Calculated properties

formula & symmetry & system & theory & remark & result \\
\hline
alpha-GeTe & R3m & Fe on Ge's site & r²SCAN+rVV10 with HSE06 band edges & spin-orbit coupling matters here, and is left out; less sure for a partly filled d or f shell; this method missed its lab check & ε(−/0) − E$_v$ 0.48 eV; E$_c$ − ε(−/0) 0.23 eV \\
amorphous InGaZnO$_4$ surface with OH at an areal density of 6.9 nm⁻² & - & reacted HF (split into F (on Ga) and H (on O)), surface coverage 0.86 nm⁻² & r²SCAN on r²SCAN+rVV10 geometries & one small patch, and a learned potential made the glass; the surface is metastable, as it has a lower form; other products may be lower & ΔE$_{vac}$ (adsorbate-covered minus adsorbate-free surface) 0.30 eV \\
SiO$_2$(101) surface (α-cristobalite) bearing 4.9 OH/nm² as single silanols & - & reaction O-Hf(C5H5)(NMe2)2* + iPrOH → O-Hf(C5H5)(NMe2)(OiPr)* + HNMe2 (co-reactant's ligand exchange; following O-H* + HfCp(NMe2)3 → O-Hf(C5H5)(NMe2)2* + HNMe2; the grafted Hf is bonded to one O of the surface), lateral cell area of 1.63 nm² & rev-vdW-DF2//r²SCAN+rVV10 & not checked against measurements & precursor-state adsorption energy before reaction (negative = bound) -0.90 eV; reaction energy at the most stable site found, from separated reactants to separated products -0.83 eV \\
monolayer MoS2, after replacing 8.6 S per nm² by F & - & 1.40 nm² cell & r²SCAN+rVV10 & a rebuilt layer, which a real surface needn't reach & slab VBM vs. vacuum -5.61 eV; vacuum-aligned CBM energy of the slab -5.04 eV \\
Cu3Au-type HfIr$_3$ & - & - & RPBE + Boltzmann transport & the same calculation in r2SCAN missed its lab check & EMFP at 295 K (ρλ product / phonon-limited resistivity) 6.60 nm; current-weighted average mean free path of electrons at 295 K 8.60 nm \\
a-Si$_3$N$_4$ with an areal density of 4.3 per nm² for NH$_2$ and 4.3 per nm² for NH & - & reaction [C5H7O2]* + Mo(cht)(CO)3 → [C5H7O2]Mo(cht)(CO)2* + CO (Mo(cht)(CO)3 = tricarbonyl(cycloheptatriene)molybdenum) at a full inhibitor layer of acetylacetone (enol) (bound by Hacac + NH2* → C5H7O2* + NH3; 3.4 per nm²), at a gas pressure of 10 Pa, in a 1.16 nm² simulation cell & transition-state theory on HSE06-D3(BJ)//r²SCAN+rVV10 & not checked against measurements; its edge-sharing tetrahedra may be unusually reactive; one patch of a glass that a learned potential made; the slab has a lower form; with estimated vibrations & base-10 logarithm of the product desorption rate constant in s⁻¹ at 250 °C 12.7 \\
interstitial F at the asymmetric 52.2° grain boundary (3 -4 0)/(2 -11 10) (Σ75) in bcc Mo & - & site ranked 16 of 129 from the most stable by a learned potential, 0.67 solute atoms per nm² & LAK + Landauer transport & the same calculation in r2SCAN missed its lab check on pure metals' clean boundaries & increase in resistance-area product over the clean boundary 0.015 fΩ m²; RA 1.01 fΩ m²; mean probability of electron backscattering into the (3 $\bar{4}$ 0) grain for incidence from that grain 53.9 %; mean probability of electron backscattering into the (2 $\bar{1}$1 10) grain for incidence from that grain 53.2 %; ballistic Landauer conductance per unit area 0.5279 ×10¹⁵ S/m² \\
H + ReF$_6$ → HF + ReF$_5$ (abstraction, gas phase) & - & - & PBE0-D3(BJ)//ωB97X-D3(BJ) & the same calculation in ωB97M-V missed its lab check on activation energies; strong spin-orbit coupling is left out & enthalpy of activation at 298 K (triplet pathway, from separated reactants) 11.2 kJ/mol \\
process SnH$_3$(g) + e⁻ → SnH$_2$(g) + H⁺(g) + 2e⁻ & - & - & PBE0-D3(BJ)//ωB97X-D3(BJ) & not checked against measurements & thermodynamic threshold energy at 0 K 15.67 eV \\
addition of H$_2$O to aqueous [SbCl(OH)$_2$] with loss of H⁺ to form [SbCl(OH)$_3$]⁻ & - & - & ωB97M-V/SMD//B3LYP-D4 with 12 explicit outer waters & this method missed its lab check; the method's mean absolute error on like measurements is 1.6 log units & pKa value at 25 °C 2.1; standard Gibbs free energy of reaction at 25 °C 12.0 kJ/mol \\
hydroxylated alpha-Al$_2$O$_3$ (0001) carrying 15.3 × 10¹⁴ bridging OH/cm² & - & band of the bend of OH bonded to two Al and Mo (mixed with the bend of OH bonded to two Al; the highest in wavenumber of 4 such; one mode per cell) at the reacting site after the step O-H* + MoOCl4 → O-MoOCl3* + HCl, A$_{cell}$ = 1.4 nm² & rev-vdW-DF2 & not checked against measurements; the product may have lower forms & IR band intensity per simulation cell (electric field along the surface normal) 14 km/mol \\
HfF$_4$ on clean RuO$_2$(110) & - & molecular adsorption, coverage 0.85 nm⁻² & rev-vdW-DF2 & - & shortest Hf(adsorbate)-O(surface) bond length 2.24 Å \\
gas-phase dissociative electron attachment e⁻ + ZrCl4(thf) → ZrCl3(thf)⁻ + Cl & - & thf: tetrahydrofuran & B2GP-PLYP-D3(BJ)//ωB97X-D3(BJ) & not checked against measurements; a ground state's spin is unsure & thermodynamic threshold energy at 0 K 4.23 eV \\
the reaction 1/2 [NiCl2]2(g) + 3 SiH3CH3(g) → NiSi2(s) + SiCl2(g) + 3 H2(g) + 3 CH4(g) & - & - & optB88-vdW//rev-vdW-DF2 & this method missed its lab check, putting depositions too far uphill & reaction energy (electronic) -2.84 eV; reaction free energy at 200 °C with each gas at 1 bar -4.45 eV; reaction free energy at 300 °C with each gas at 1 bar -4.78 eV; reaction free energy at 400 °C with each gas at 1 bar -5.11 eV \\
amorphous In-Ga-Zn oxide (In:Ga:Zn = 2:1:2) & - & O atom (bonded to 3 In and 1 Ga; 3.28 Å from the defect) at an O vacancy holding two H (charge 0; as two H on metals; the missing O was bonded to 1 In, 1 Ga and 2 Zn; nearest metals Zn at 2.0 Å, Zn at 2.0 Å, Ga at 2.5 Å, In at 2.8 Å and Zn at 3.1 Å) & HSE06 on r²SCAN geometries & such values missed their lab check; a learned potential made the glass; includes a lasting rearrangement of the glass & nuclear quadrupole coupling constant C_Q of ¹⁷O 3.33 MHz \\
an adlayer of SiF on Si-terminated tetragonal WSi2(112) & - & 1.24 nm² cell & rev-vdW-DF2 & not checked against measurements; the surface itself rearranges; lies above a mixture of thinner and denser layers in rev-vdW-DF2 & adlayer energy of formation normalized per adsorbate, 3.2 adsorbates per nm², reference gases HF, SiH$_4$ and H$_2$ -1.36 eV \\